Simulation summary

- O2RbTl (R3m, no. 160): SOGGA enthalpy of formation -1.0 eV per atom